DFT results

## α-cristobalite SiO₂ (101) with silanol number αOH = 4.9 nm⁻² (single silanols), surface O atom (bonded to Si, and to Hf of the adsorbate; 0.3 Å below the adsorbate-free surface's top heavy atom) beside the adsorbed product of the step O-HfCl3* + NH3 → O-HfCl2(NH2)* + HCl (earlier: HfCl4 binds at O-H and loses Cl as HCl), surface coverage 0.61 nm⁻²
r²SCAN+rVV10 results
remark: the product may have lower forms
bond length O-Si: 1.61 Å
bond length O-Hf (to the adsorbate): 1.93 Å